Simulation summary

- Sc2Co2In in No. 65: r²SCAN imaginary part of the dielectric constant due to interband transitions at 0.5 eV 50, imaginary part of the dielectric constant due to interband transitions at 0.75 eV 31, imaginary part of the dielectric constant due to interband transitions at 1 eV 23, imaginary part of the dielectric constant due to interband transitions at 1.25 eV 21, imaginary part of the dielectric constant due to interband transitions at 1.5 eV 20, imaginary part of the dielectric constant due to interband transitions at 2 eV 17
- CaMgAgIn in F-43m: r²SCAN imaginary part of the dielectric constant due to interband transitions at 0.5 eV 9.3, imaginary part of the dielectric constant due to interband transitions at 0.75 eV 43, imaginary part of the dielectric constant due to interband transitions at 1 eV 51, imaginary part of the dielectric constant due to interband transitions at 1.25 eV 35, imaginary part of the dielectric constant due to interband transitions at 1.5 eV 24, imaginary part of the dielectric constant due to interband transitions at 2 eV 15